First-principles data

Task: estimate the r2SCAN meta-GGA result for Ba4SrPd2 intermetallic (Ima2).
Answer: 5p orbital population per Ba atom (occupied states) 6.0, occupied Ba 5p band center relative to the Fermi level -14.39 eV, 4d orbital population per Pd atom (occupied states) 9.7 and occupied Pd 4d band center relative to the Fermi level -2.84 eV

Q: What does r2SCAN meta-GGA give for Rh2InGa intermetallic (P4/mmm)?
A: The 4s orbital population per Ga atom (occupied states) is 1.0, the occupied Ga 4s band center relative to the Fermi level is -7.79 eV, the 4p orbital population per Ga atom (occupied states) is 2.0 and the occupied Ga 4p band center relative to the Fermi level is -4.38 eV.

Q: What does r2SCAN meta-GGA give for Na4IrSbO6 (C2)?
A: The 5d orbital population per Ir atom (occupied states) is 7.2, the centroid of the occupied Ir 5d PDOS (E_VBM = 0) is -2.06 eV, the 5s orbital population per Sb atom (occupied states) is 0.8, the centroid of the occupied Sb 5s PDOS (E_VBM = 0) is -9.11 eV, the 5p orbital population per Sb atom (occupied states) is 1.1 and the centroid of the occupied Sb 5p PDOS (E_VBM = 0) is -6.13 eV.

Task: estimate the r²SCAN+rVV10 result for Cs3Y2USe6 (cesium yttrium uranium selenide) (C2/m).
Answer: 4p orbital population per Se atom (occupied states) 4.9 and centroid of the occupied Se 4p PDOS (E_VBM = 0) -3.36 eV

Q: What does r²SCAN+rVV10 give for C10H23NOZn (P-1)?
A: The 2p orbital population per N atom (occupied states) is 3.2, the centroid of the occupied N 2p PDOS (E_VBM = 0) is -4.71 eV, the 1s orbital population per H atom (occupied states) is 0.7, the centroid of the occupied H 1s PDOS (E_VBM = 0) is -5.18 eV, the 3d orbital population per Zn atom (occupied states) is 9.9 and the centroid of the occupied Zn 3d PDOS (E_VBM = 0) is -4.72 eV.

Task: estimate the r2SCAN meta-GGA result for CrFe5Al6 intermetallic (Cmmm).
Answer: 3d orbital population per Cr atom (occupied states) 5.3, occupied Cr 3d band center relative to the Fermi level -1.80 eV, 3d orbital population per Fe atom (occupied states) 6.8, occupied Fe 3d band center relative to the Fermi level -2.74 eV, 3p orbital population per Al atom (occupied states) 2.5 and occupied Al 3p band center relative to the Fermi level -4.06 eV

Task: estimate the r²SCAN+rVV10 result for AlBr3·6H2O (R-3c).
Answer: 4p orbital population per Br atom (occupied states) 5.6 and centroid of the occupied Br 4p PDOS (E_VBM = 0) -0.94 eV

Q: What does r2SCAN meta-GGA give for TaPd6Au (P4/mmm)?
A: The 5d orbital population per Ta atom (occupied states) is 3.6, the occupied Ta 5d band center relative to the Fermi level is -3.39 eV, the 4d orbital population per Pd atom (occupied states) is 9.3, the occupied Pd 4d band center relative to the Fermi level is -2.82 eV, the 5d orbital population per Au atom (occupied states) is 9.7 and the occupied Au 5d band center relative to the Fermi level is -3.93 eV.